According to HSE12s, the (11-20) surface of ordered Cd0.5Hg0.5S [P3m1, no. 156] (10.4 Å thick film) has a calculated min. direct gap of 2.144 eV.

According to PBEsol, a neutral Mg-on-Zn antisite (site 4 of 5) in MgZn5SSe5 [Pm] (24-atom cell, from the pure elements) has a formation enthalpy of -1.0 eV.

According to PBEsol, FeOsAl4 [Pmc21, no. 26] has a DOS near EF (about ±0.4 eV) of 0.469 states/eV per atom, a spin polarization near the Fermi level of 8.81 % and a largest local spin magnetic moment μ_spin of 0.205 Bohr magnetons.

According to r²SCAN, CrPd2Ag [P4/mmm, no. 123] has an aggregate shear-wave velocity VS of 2.360 km s⁻¹ and a Debye characteristic temperature from elastic data of 316.4 K.

According to r2SCAN+SOC, Ta substituting for Nb (12-fold site) in Nb5Te4 [I4/m] (1 in 15) has a DOS near EF (about ±0.4 eV) of 0.601 states/eV per atom.

According to MS1, AlTa2W5 [Pm] has a DOS near EF (about ±0.4 eV) of 0.634 states/eV per atom.

At the r²SCAN level, a neutral vacancy on the platinum sublattice (VPt) in RhPt2Zn [I4/mmm, no. 139] (simulation box of 32 atoms) shows a DOS near EF (about ±0.4 eV) of 0.805 states/eV per atom, a spin polarization near the Fermi level of 5.24 % and a largest local spin magnetic moment μ_spin of 0.612 Bohr magnetons.

At the MVS level, the (100) surface of PdAu4In [C2/m, no. 12] (13.0 Å thick film) shows an E_vac − EF of 4.5 eV.

According to r²SCAN, a neutral vacancy on the aluminum sublattice (VAl) (site 1 of 2) in YNi2Al3 [P6/mmm, no. 191] (simulation box of 36 atoms) has a mean radial displacement of the defect's first coordination shell (positive outward) of -0.021 angstrom and a maximum change in position of a host atom of 0.081 angstrom.

At the r²SCAN level, BaSrSi [F-43m, no. 216] (remark: doubtful) shows a directionally averaged hole effective mass (harmonic mean) of 0.669 mₑ.

According to HSE06, a neutral vacancy on the titanium sublattice (VTi) (14-fold site) in Ti3IrO [I4/mcm, no. 140] (30-atom simulation cell, with respect to the elemental phases) (remark: doubtful: it includes the strain energy of another functional's geometry) has a formation enthalpy of 2.2 eV.

In the lab, ZnTe (F-43m) shows a formation enthalpy of -119.3 kJ/mol (298 K). At the r²SCAN level, zinc telluride (ZnTe) [Pmmn, no. 59] shows a formation energy from the elements of -0.5 eV/atom.

At the PBEsol level, a neutral yttrium-on-indium antisite (YIn) in a sheet of YInI6 (simulation box of 32 atoms) shows an EA of 4.6 eV.

According to r²SCAN, Ba2GaSe [P21/m] has a volume per atom of 37 Å3/atom.

According to HSE06, the (010) surface of CaAl2O4 [P21/m] (3.8 Å film) has an ionization energy of 6.4 eV.

At the HSE06 level, LaNiCuSi2 [P4/nmm, no. 129] shows a calculated bandgap of 0.0 eV.

At the LDA level, Cs2NiBrCl5 [I4mm, no. 107] shows a strong optical absorption onset E_onset at 10 μm⁻¹ of 1.112 eV, a R at 589 nm of 5.675 %, a n(589 nm) of 1.500, a k at 589 nm of 0.334, a n(193 nm) of 2.159 and a k at 193 nm of 0.071.

According to HSE06, Ba5Sn2Bi [I4/mcm, no. 140] has a DOS near EF (about ±0.4 eV) of 0.372 states/eV per atom.

At the optB88-vdW level, Hf2Zr2Nb3N7 [C2/m, no. 12] shows a DOS near EF (about ±0.4 eV) of 0.364 states/eV per atom.

At the r²SCAN level, the (100) surface of BaCaSi [Pnma, no. 62] (4.2 Å thick film) shows an ionization energy of 2.3 eV.

At the PET-OMat-S (machine-learned potential) level, Ti3VIn2 [Amm2] shows a formation energy from the elements of -0.1 eV/atom.

According to PBEsol, the (11-20) surface of Co2PdNi5 [R3m, no. 160] (6.3 Å thick film) has an E_vac − EF of 4.7 eV.

According to r²SCAN, Zr substituting for Al in θ-Al2Cu [I4/mcm] (6.25% Zr) has an a-axis length of 5.996 angstrom, a length of lattice vector c of 4.903 angstrom, an average nearest-neighbor distance at the 15-coordinate dopant site of 3.045 angstrom and a relative change in volume per atom of 1.975 %.

According to r²SCAN, the (110) surface of Pd2AuCu3 [P4/mmm] (4.3 Å film) has a DOS near EF (about ±0.2 eV) of 0.375 states/eV per atom.

According to mBEEF, a neutral aluminum-on-molybdenum antisite (AlMo) in Sr2MoAlO6 [Fm-3m, no. 225] (simulation box of 40 atoms) has a DOS near EF (about ±0.4 eV) of 0.168 states/eV per atom, a spin polarization near the Fermi level of 61.93 %, a net spin magnetization integrated over the cell of 0.999 Bohr magnetons and a largest local spin magnetic moment μ_spin of 0.318 Bohr magnetons.

According to PET-OMat-S (machine-learned potential), a neutral carbon-on-germanium antisite (CGe) (next to 2 C) in ordered Ge0.4Si0.6C [Imm2, no. 44] (50-atom simulation cell, with respect to the elemental phases) has a formation enthalpy of 0.2 eV.

At the PBEsol+SOC level, Mn4Co3Ni [P4/mmm, no. 123] shows a DOS near EF (about ±0.2 eV) of 0.828 states/eV per atom, a largest local spin magnetic moment μ_spin of 3.220 Bohr magnetons and a maximum absolute m_orb over all atomic sites of 0.046 Bohr magnetons.

At the r²SCAN level, the (010) surface of FrCuAs [C2/m, no. 12] (8.3 Å thick film) shows a surface formation energy of 0.7 J m-2.

According to r2SCAN+SOC, the (110) surface of CrTaC2 [P4/mmm] (4.3 Å film) (remark: doubtful: it includes the strain energy of another functional's geometry) has a surface formation energy of 1.9 J m-2.

At the AM05 level, Pt2NiTe6 [P-31m] shows a DOS near EF (about ±0.4 eV) of 0.448 states/eV per atom.

According to r²SCAN, a neutral vacancy on the lanthanum sublattice (VLa) (site 1 of 2) in La3ScSn12 [P4/mmm, no. 123] (32-atom simulation cell, with respect to the elemental phases) (remark: doubtful) has a formation enthalpy of 2.9 eV.

At the HSE12 level, bismuth on the selenium site (BiSe) (site 2 of 2) in Pb3SSeTe [P3m1, no. 156] (sublattice concentration 1/6) (remark: doubtful) shows a net spin magnetization integrated over the cell of 0.500 Bohr magnetons and a largest local spin magnetic moment μ_spin of 0.064 Bohr magnetons.